HSE06 run on Na4AgCl5 [R-3m], (11-20)-oriented surface, 7.9 Å film finished: electron affinity = 2.08 eV
PBEsol run on plutonium oxybromide [P4/nmm], (100)-oriented surface, 4.0 Å film finished: electron affinity = 4.20 eV
GAM run on VPtSe4, sheet (remark: doubtful) finished: electron affinity = 4.55 eV
PBEsol+U run on RbMgCrF6 [P312], (11-20)-oriented surface, 10.5 Å film finished: electron affinity = 4.41 eV